Simulation summary

Compound & Space group & System & Theory & Remark & Result \\
\hline
MnBiNbO5 & P1 & Sn substituting for Bi, 1 in 4 & PBEsol+DMFT & - & largest lasting moment of a d shell in the paramagnet 4.830 μB; largest instantaneous moment of a d shell 4.847 μB \\
Ni$_3$Pt$_3$Mo & P6$_3$/m, hexagonal & - & PBEsol+DMFT & - & largest lasting moment of a d shell in the paramagnet 0.141 μB; largest instantaneous moment of a d shell 1.800 μB \\
Co$_4$Ir$_2$TaTi & Pmm2, orthorhombic & - & PBEsol+DMFT & - & largest lasting moment of a d shell in the paramagnet 0.277 μB; largest instantaneous moment of a d shell 1.579 μB; mass enhancement of the quasiparticles 1.407 \\
MnOF2 & P21/c & (010) surface, 7.4 Å film & PBEsol+DMFT & - & largest lasting moment of a d shell in the paramagnet 4.692 μB; largest instantaneous moment of a d shell 4.729 μB \\
CuFeHf$_2$ & Fm-3m, cubic & neutral vacancy on the Cu sublattice, 32 atoms per supercell & PBEsol+DMFT & - & largest lasting moment of a d shell in the paramagnet 0.534 μB; largest instantaneous moment of a d shell 1.791 μB \\
InPd$_6$Mn & P4/mmm, tetragonal & neutral vacancy on the In sublattice, 32 atoms per supercell & PBEsol+DMFT & - & largest lasting moment of a d shell in the paramagnet 4.146 μB; largest instantaneous moment of a d shell 4.223 μB \\
D019 GaFe$_3$ & - & As at the Ga position, sublattice concentration 1/6 & PBEsol+DMFT & - & largest lasting moment of a d shell in the paramagnet 1.698 μB; largest instantaneous moment of a d shell 2.303 μB \\
MnAl2Ge & Cmcm & (001) surface, 11.8 Å film & PBEsol+DMFT & - & largest lasting moment of a d shell in the paramagnet 0.728 μB; largest instantaneous moment of a d shell 2.042 μB; mass enhancement of the quasiparticles 1.927 \\
BiMnO3 & Pnma & (001) surface, 5.4 Å film & PBEsol+DMFT & - & largest lasting moment of a d shell in the paramagnet 3.896 μB; largest instantaneous moment of a d shell 3.979 μB \\
eldfellite (FeNaS$_2$O$_8$) & - & Co at the Fe position, sublattice concentration 1/4 & PBEsol+DMFT & not the ground state & largest lasting moment of a d shell in the paramagnet 4.726 μB; largest instantaneous moment of a d shell 4.751 μB \\
MnYGeO$_5$ & P-1, triclinic & - & PBEsol+DMFT & - & largest lasting moment of a d shell in the paramagnet 3.904 μB; largest instantaneous moment of a d shell 3.979 μB \\
V$_5$S$_8$ & C2/m, monoclinic & - & PBEsol+DMFT & - & largest lasting moment of a d shell in the paramagnet 2.096 μB; largest instantaneous moment of a d shell 2.484 μB \\
Al$_4$Co$_3$Mn & P4/mmm, tetragonal & neutral antisite Mn on the Co sublattice (site 1 of 2), 32 atoms per supercell & PBEsol+DMFT & - & largest lasting moment of a d shell in the paramagnet 2.274 μB; largest instantaneous moment of a d shell 2.772 μB \\
Cu$_2$Pd$_5$Sb & Fmmm, orthorhombic & Ga at the Sb position, sublattice concentration 1/4 & PBEsol+DMFT & - & largest lasting moment of a d shell in the paramagnet 0.022 μB; largest instantaneous moment of a d shell 0.642 μB \\
Cu$_4$BaO$_4$ & P4/nbm, tetragonal & La at the Ba position, sublattice concentration 1/4 & PBEsol+DMFT & - & largest lasting moment of a d shell in the paramagnet 0.009 μB; largest instantaneous moment of a d shell 0.331 μB \\
Ga$_3$FeNb$_2$ & P6$_3$/mmc, hexagonal & (10-10) surface plane, t$_{film}$ = 13.1 Å & PBEsol+DMFT & - & largest lasting moment of a d shell in the paramagnet 0.969 μB; largest instantaneous moment of a d shell 1.966 μB; mass enhancement of the quasiparticles 1.561 \\
V3Mo5N8 & P-6m2 & In substituting for Mo (site 1 of 3), 20% In & PBEsol+DMFT & - & largest lasting moment of a d shell in the paramagnet 0.544 μB; largest instantaneous moment of a d shell 1.781 μB \\
Al$_2$VNb & P4/mmm, tetragonal & - & PBEsol+DMFT & - & largest lasting moment of a d shell in the paramagnet 0.380 μB; largest instantaneous moment of a d shell 1.907 μB \\
gamma2-Al$_8$Mn$_5$ & - & Mg at the Mn position (next to 6 Al and 6 Mn), sublattice concentration 1/10 & PBEsol+DMFT & - & largest lasting moment of a d shell in the paramagnet 2.778 μB; largest instantaneous moment of a d shell 3.156 μB \\
Co$_2$Rh$_7$ & P-31m, trigonal & - & PBEsol+DMFT & not the ground state & largest lasting moment of a d shell in the paramagnet 0.904 μB; largest instantaneous moment of a d shell 1.730 μB \\
MnBi$_2$PdO$_6$ & R3, rhombohedral & Cr at the Mn position, sublattice concentration 1/4 & PBEsol+DMFT & not the ground state & largest lasting moment of a d shell in the paramagnet 3.054 μB; largest instantaneous moment of a d shell 3.238 μB \\
Pt$_4$NiCo$_3$ & P1, triclinic & - & PBEsol+DMFT & - & largest lasting moment of a d shell in the paramagnet 1.330 μB; largest instantaneous moment of a d shell 1.810 μB; mass enhancement of the quasiparticles 2.614 \\
PtCo$_2$Fe & P4/mmm, tetragonal & - & PBEsol+DMFT & - & largest lasting moment of a d shell in the paramagnet 2.472 μB; largest instantaneous moment of a d shell 2.745 μB \\
Rh$_3$Cr & P6$_3$/mmc, hexagonal & (0001) surface plane, t$_{film}$ = 8.4 Å & PBEsol+DMFT & - & largest lasting moment of a d shell in the paramagnet 3.732 μB; largest instantaneous moment of a d shell 3.950 μB \\